Within PBE+D3(BJ), Sb2S3 (R-3m, no. 166) (-0.75% biaxial strain in the (0001) plane) is found to have a (0001) out-of-plane strain of 0.735 %.